DFT results

crystal, theory, result
fourfold-coordinated vacancy adjacent to Sr in HfO2 at Δμ(O) = −3 eV, "r²SCAN (Freysoldt)", thermal ionisation energy of the first trapped electron 1.55 eV; U_eff 0.669 eV
four-coordinate F adjacent to Ti in Y2O3 (Δμ(O) = −4.5 eV), HSE, thermal ionisation energy of the first trapped electron 2.28 eV; first-electron relaxation energy 1.29 eV; binding energy -0.0794 eV
4-fold vacancy in ZrO2 (Δμ(O) = −3 eV), HSE, thermal ionisation energy of the first trapped electron 2.06 eV; first-electron relaxation energy 1.18 eV; E_opt of the first trapped electron 3.24 eV; U_eff 0.373 eV; binding energy 0.000 eV